DFT results

SevenNet-l3i5 (machine-learned potential) run on Sr4CaCdPNBi2 in P4mm (remark: doubtful: the cell and its end members may not have kept one structure) finished: energy of mixing from Sr4CaCdN2Bi2 and Sr4CaCdP2Bi2 in the P4/mmm structure = 8.414 meV/atom
HSEsol run on Sr2Ga3 in Fdd2, Al substituting for Ga (10-fold site), 1 in 18 finished: density of states within about 0.4 eV of the Fermi level = 0.410 states/eV per atom
mBEEF run on Ta₁₀Ge₇ in P3̄1m, Sn_Ge (6-fold site), on 1 of 14 sublattice sites (remark: doubtful: it includes the strain energy of another functional's geometry) finished: substitution energy = 2.41 eV
r²SCAN+D3(BJ)+SOC run on PtZn₄Ag₄ in Cm (remark: doubtful: it includes the strain energy of another functional's geometry) finished: formation energy = -0.11 eV/atom
r2SCAN meta-GGA run on AgCuZn₂ in I4̄m2 finished: density of states within about 0.2 eV of the Fermi level = 0.220 states/eV per atom, mean Fermi velocity = 12.58 10⁵ m/s
DSH run on Ca₂FeSbO₆ in P2₁/c, Sb_Fe×, 40-site supercell (remark: not the ground state) finished: calculated gap between filled and empty levels = 1.862 eV, net spin moment of the cell = 13 μB, largest spin moment on one atom = 4.398 μB
WC run on TiRuRhAl in F4̄3m (remark: doubtful: it includes the strain energy of another functional's geometry) finished: formation energy = -0.95 eV/atom
HSE06 hybrid DFT run on MgZn₂S₂Te in Imm2 finished: formation energy = -0.96 eV/atom
GGA-PBEsol run on MnPtAl in P63/mmc, (11-20) surface, 8.6 Å film finished: density of states within about 0.2 eV of the Fermi level = 0.723 states/eV per atom, spin polarisation near the Fermi level = -42.65 %, largest spin moment on one atom = 3.538 μB
PET-OMat-S (machine-learned potential) run on Ni6Co8AlRu in I4/mmm finished: bulk modulus = 175 GPa
HLE16 run on LiLa2FeO6 in R-3, K substituting for La, 1 in 8 (remark: not the ground state) finished: net spin moment of the cell = 14 μB, largest spin moment on one atom = 2.748 μB
GGA-PBEsol run on Pt₁₃Ag₃ in Amm2, V_Ag× (next to 2 Ag and 10 Pt), 32-site supercell finished: density of states within about 0.4 eV of the Fermi level = 1.234 states/eV per atom
HSE06 hybrid DFT run on La3MoO6 in R-3, neutral La vacancy, 40-atom cell, from the pure elements (remark: not the ground state) finished: formation energy = 5.02 eV
r2SCAN meta-GGA run on CdAt₃ in C2, V_At× (site 2 of 4), 32-site supercell finished: net spin moment of the cell = 1 μB, largest spin moment on one atom = 0.170 μB
HSE06 hybrid DFT run on Ta3NbW4 in Pmmm finished: bulk modulus = 260 GPa
GGA-PBEsol run on Te (tellurium) in Pm3̄m, (001) surface plane, slab thickness = 13.0 Å finished: work function = 4.74 eV; vs observed: Te (hexagonal, P3121): work function 4.95 eV
r2SCAN meta-GGA run on CaMnC2O6 in R-3 finished: lattice constant a = 4.895 Å, lattice constant c = 16.23 Å; vs observed: a = 4.88, c = 16.36 Å (kutnahorite)
PET-OMat-S (machine-learned potential) run on Mg₄IrPtAl₂ in P6̄m2 finished: lowest optical phonon at the zone centre (negative if imaginary) = 72.81 cm⁻¹
N12 run on Fe4CoGa2 in R-3m, Os substituting for Fe (next to 3 Co, 7 Fe and 4 Ga), 1 in 16 finished: density of states within about 0.4 eV of the Fermi level = 0.850 states/eV per atom, spin polarisation near the Fermi level = -15.70 %, largest spin moment on one atom = 2.309 μB
GGA-PBEsol run on Pt₅CdP in P4/mmm finished: density of states within about 0.4 eV of the Fermi level = 0.450 states/eV per atom
MS2 run on Hf2GeSiO8 in C2, neutral Hf vacancy (site 2 of 2), 24-atom cell, from the pure elements (remark: doubtful: it includes the strain energy of another functional's geometry) finished: formation energy = 18.43 eV
optPBE-vdW run on LiMnPO₅ in P1̄, Ge_P, on 1 of 4 sublattice sites (remark: doubtful: it includes the strain energy of another functional's geometry) finished: substitution energy = 3.89 eV
Stillinger-Weber (force field) run on Hg₂Zn₄S₂TeSe₃ in Cm finished: volume = 24.4 Å³/atom
PET-OMAD-S (machine-learned potential) run on Sc₃ZrGe₂C₂ in P3m1, Mg_Sc (site 1 of 3), on 1 of 12 sublattice sites finished: substitution energy = 1.79 eV
r2SCAN meta-GGA run on Sc₃GaAl₂N₆ in Pm, Nᵢ×, 24-site supercell finished: calculated widest gap near the Fermi level = 0.788 eV, calculated gap between filled and empty levels = 0.000 eV
r²SCAN+SOC run on Sc₅AuAl₄ in P4/mmm (remark: doubtful: it includes the strain energy of another functional's geometry) finished: formation energy = -0.57 eV/atom
PET-OMat-S (machine-learned potential) run on Y₃Pt₂PdIn₂Sn in Amm2 finished: formation energy = -1.00 eV/atom
HSE06 hybrid DFT run on NaBa₂O₆I in Fm3̄m, (110) surface plane, slab thickness = 8.8 Å finished: electron affinity = 2.75 eV
GGA-PBEsol run on Cd₆HgS₆Se in R3m, V_S× (site 1 of 6), 42-atom host supercell, chemical potentials taken from the elemental phases finished: formation energy = 1.71 eV
HISS run on Ti₅Se₄ in I4/m, N_Se, on 1 of 12 sublattice sites finished: density of states within about 0.4 eV of the Fermi level = 0.436 states/eV per atom
TM run on YbHgSn in P6₃mc, (112̄0) surface plane, slab thickness = 9.6 Å (remark: doubtful: the cells may differ in a second way, such as a distortion that only some of them made, so their differences needn't come from the stated change) finished: work function = 4.05 eV
HSEsol run on Ga3As2Sb in P-4m2, neutral Sb-on-As antisite (site 3 of 3), 24-atom cell finished: calculated widest gap near the Fermi level = 0.719 eV, calculated gap between filled and empty levels = 0.719 eV